{"compound": "gaseous Ru(PMe3)", "system": "name: (trimethylphosphine)ruthenium", "method": "binary-encounter-Bethe (BEB) theory on G0W0 levels//ωB97X-D3(BJ)", "remark": "not checked against measurements", "electron-impact total ionization cross section (TICS) at 8 eV [Å²]": 1.38, "electron-impact total ionization cross section (TICS) at 10 eV [Å²]": 3.09, "electron-impact total ionization cross section (TICS) at 12 eV [Å²]": 4.88, "electron-impact total ionization cross section (TICS) at 15 eV [Å²]": 7.82, "electron-impact total ionization cross section (TICS) at 20 eV [Å²]": 12.9, "electron-impact total ionization cross section (TICS) at 30 eV [Å²]": 19.2}
{"compound": "gaseous SnH2(PMe3)", "system": "name: dihydrido(trimethylphosphine)tin", "method": "binary-encounter-Bethe (BEB) theory on G0W0 levels//ωB97X-D3(BJ)", "remark": "not checked against measurements", "electron-impact total ionization cross section (TICS) at 8 eV [Å²]": 0.295, "electron-impact total ionization cross section (TICS) at 10 eV [Å²]": 1.37, "electron-impact total ionization cross section (TICS) at 12 eV [Å²]": 3.00, "electron-impact total ionization cross section (TICS) at 15 eV [Å²]": 5.37, "electron-impact total ionization cross section (TICS) at 20 eV [Å²]": 9.97, "electron-impact total ionization cross section (TICS) at 30 eV [Å²]": 15.7}
{"compound": "gaseous BH(PH3)", "system": "name: hydrido(phosphine)boron", "method": "binary-encounter-Bethe (BEB) theory on G0W0 levels//ωB97X-D3(BJ)", "remark": "not checked against measurements", "electron-impact total ionization cross section (TICS) at 8 eV [Å²]": 0.113, "electron-impact total ionization cross section (TICS) at 10 eV [Å²]": 0.784, "electron-impact total ionization cross section (TICS) at 12 eV [Å²]": 1.37, "electron-impact total ionization cross section (TICS) at 15 eV [Å²]": 2.25, "electron-impact total ionization cross section (TICS) at 20 eV [Å²]": 4.18, "electron-impact total ionization cross section (TICS) at 30 eV [Å²]": 6.59}
{"compound": "gaseous Sb(SiMe3)3", "system": "name: tris(trimethylsilyl)antimony", "method": "binary-encounter-Bethe (BEB) theory on G0W0 levels//ωB97X-D3(BJ)", "remark": "not checked against measurements", "electron-impact total ionization cross section (TICS) at 8 eV [Å²]": 0.122, "electron-impact total ionization cross section (TICS) at 10 eV [Å²]": 1.53, "electron-impact total ionization cross section (TICS) at 12 eV [Å²]": 3.95, "electron-impact total ionization cross section (TICS) at 15 eV [Å²]": 9.30, "electron-impact total ionization cross section (TICS) at 20 eV [Å²]": 20.7, "electron-impact total ionization cross section (TICS) at 30 eV [Å²]": 35.5}
{"compound": "gaseous W(NMe2)", "system": "name: (dimethylamido)tungsten", "method": "binary-encounter-Bethe (BEB) theory on G0W0 levels//ωB97X-D3(BJ)", "remark": "not checked against measurements", "electron-impact total ionization cross section (TICS) at 8 eV [Å²]": 0.954, "electron-impact total ionization cross section (TICS) at 10 eV [Å²]": 2.59, "electron-impact total ionization cross section (TICS) at 12 eV [Å²]": 4.17, "electron-impact total ionization cross section (TICS) at 15 eV [Å²]": 6.26, "electron-impact total ionization cross section (TICS) at 20 eV [Å²]": 9.57, "electron-impact total ionization cross section (TICS) at 30 eV [Å²]": 13.7}
{"compound": "gaseous Cu(PF3)", "system": "name: (trifluorophosphine)copper", "method": "binary-encounter-Bethe (BEB) theory on G0W0 levels//ωB97X-D3(BJ)", "remark": "not checked against measurements", "electron-impact total ionization cross section (TICS) at 8 eV [Å²]": 0.447, "electron-impact total ionization cross section (TICS) at 10 eV [Å²]": 0.934, "electron-impact total ionization cross section (TICS) at 12 eV [Å²]": 1.56, "electron-impact total ionization cross section (TICS) at 15 eV [Å²]": 2.39, "electron-impact total ionization cross section (TICS) at 20 eV [Å²]": 3.76, "electron-impact total ionization cross section (TICS) at 30 eV [Å²]": 6.42}
{"compound": "gaseous Rh(NH2)3", "system": "name: triamidorhodium", "method": "binary-encounter-Bethe (BEB) theory on Hartree-Fock orbitals with an ωB97M-V threshold", "remark": "not checked against measurements", "electron-impact total ionization cross section (TICS) at 8 eV [Å²]": 0.00890, "electron-impact total ionization cross section (TICS) at 10 eV [Å²]": 0.348, "electron-impact total ionization cross section (TICS) at 12 eV [Å²]": 1.02, "electron-impact total ionization cross section (TICS) at 15 eV [Å²]": 2.54, "electron-impact total ionization cross section (TICS) at 20 eV [Å²]": 5.18}
{"compound": "gaseous P(NHMe)3", "system": "name: tris(methylamino)phosphine", "method": "binary-encounter-Bethe (BEB) theory on Hartree-Fock orbitals with an ωB97M-V threshold", "remark": "not checked against measurements", "electron-impact total ionization cross section (TICS) at 8 eV [Å²]": 0.0169, "electron-impact total ionization cross section (TICS) at 10 eV [Å²]": 0.515, "electron-impact total ionization cross section (TICS) at 12 eV [Å²]": 1.31, "electron-impact total ionization cross section (TICS) at 15 eV [Å²]": 2.92, "electron-impact total ionization cross section (TICS) at 20 eV [Å²]": 6.67, "electron-impact total ionization cross section (TICS) at 30 eV [Å²]": 12.5}
{"compound": "gaseous Te(SiMe3)2", "system": "name: bis(trimethylsilyl)tellurium", "method": "binary-encounter-Bethe (BEB) theory on G0W0 levels//ωB97X-D3(BJ)", "remark": "not checked against measurements", "electron-impact total ionization cross section (TICS) at 8 eV [Å²]": 0.117, "electron-impact total ionization cross section (TICS) at 10 eV [Å²]": 1.20, "electron-impact total ionization cross section (TICS) at 12 eV [Å²]": 3.14, "electron-impact total ionization cross section (TICS) at 15 eV [Å²]": 7.03, "electron-impact total ionization cross section (TICS) at 20 eV [Å²]": 15.1, "electron-impact total ionization cross section (TICS) at 30 eV [Å²]": 25.4}
{"compound": "gaseous Pt(acac)", "system": "name: (acetylacetonato)platinum", "method": "binary-encounter-Bethe (BEB) theory on Hartree-Fock orbitals with an ωB97M-V threshold", "remark": "not checked against measurements", "electron-impact total ionization cross section (TICS) at 8 eV [Å²]": 0.0382, "electron-impact total ionization cross section (TICS) at 10 eV [Å²]": 0.398}
{"compound": "gaseous RuH(PF3)2", "system": "name: hydridobis(trifluorophosphine)ruthenium", "method": "binary-encounter-Bethe (BEB) theory on G0W0 levels//ωB97X-D3(BJ)", "remark": "not checked against measurements", "electron-impact total ionization cross section (TICS) at 8 eV [Å²]": 0.0297, "electron-impact total ionization cross section (TICS) at 10 eV [Å²]": 0.321, "electron-impact total ionization cross section (TICS) at 12 eV [Å²]": 1.07, "electron-impact total ionization cross section (TICS) at 15 eV [Å²]": 2.45, "electron-impact total ionization cross section (TICS) at 20 eV [Å²]": 5.44, "electron-impact total ionization cross section (TICS) at 30 eV [Å²]": 11.0}
{"compound": "gaseous HfCp2(OH)", "system": "name: bis(cyclopentadienyl)(hydroxo)hafnium", "method": "binary-encounter-Bethe (BEB) theory on G0W0 levels//ωB97X-D3(BJ)", "remark": "not checked against measurements", "electron-impact total ionization cross section (TICS) at 8 eV [Å²]": 0.794, "electron-impact total ionization cross section (TICS) at 10 eV [Å²]": 2.02, "electron-impact total ionization cross section (TICS) at 12 eV [Å²]": 3.94, "electron-impact total ionization cross section (TICS) at 15 eV [Å²]": 7.61, "electron-impact total ionization cross section (TICS) at 20 eV [Å²]": 14.2, "electron-impact total ionization cross section (TICS) at 30 eV [Å²]": 23.6}